Simulation summary

[r2SCAN on r2SCAN+rVV10 geometries] H/Si(100)-(2×1) (1 ML, one H per dimer atom), surface Si atom (bonded to 3 Si, and to O of the adsorbate; level with the adsorbate-free surface's top heavy atom) beside reacted hexafluoroacetylacetone (enol) (turned into C5H3F6O2 (with H from the slab, on Si)), areal coverage of 0.85 per square nanometer (remark: other products may be lower): ground-state q_Bader(Si) = 0.72 e, QTAIM charge of Si in the presence of the core hole, including the hole's charge = -0.30 e
[r2SCAN on r2SCAN+rVV10 geometries] α-quartz SiO2(0001) with 9.7 F per nm², surface Si atom (bonded to 4 O; 3.0 Å below the surface's top heavy atom; one of 7 alike): ground-state q_Bader(Si) = 3.24 e, QTAIM charge of Si in the presence of the core hole, including the hole's charge = 3.53 e
[r2SCAN] beta-silicon nitride, defect pair of aluminum incorporated on the silicon sublattice and a nitrogen-site vacancy (AlSi–VN), charge 0, on the N site with 3 Si at 1.73 Å, atom: Si with 3 N at 1.73 to 1.75 Å, 1.7 Å from the defect (remark: the vacancy's electrons may be shared out unevenly): Si Bader charge q (ground state) = 2.24 e, defect-induced change in the Bader charge on silicon = -0.84 e
[r2SCAN on r2SCAN+rVV10 geometries] bare CoSi2(111), ending in a Si-Co-Si trilayer, surface Si atom (bonded to H, 3 Co and 3 Si; level with the adsorbate-free surface's top heavy atom) beside reacted SiH3(NMe2) (split into C2H8NSi (on Co and Si) and H (on Co and Si)), coverage 0.91 per nm² (remark: other products may be lower): ground-state q_Bader(Si) = 0.87 e, QTAIM charge of Si in the presence of the core hole, including the hole's charge = -0.20 e